Computed values

Formula  Symmetry  System  Theory  Density of states N(E) averaged over approximately E_F ± 0.4 eV [states/eV per atom]  Spin polarisation in the vicinity of the Fermi level [%]  Total spin moment m_s of the cell [μB]  Maximum local spin moment [μB]
FeIr3  Pm-3m  Mo substituting for Fe, 1 in 8  r²SCAN-L  0.974  19.93  24.66  2.989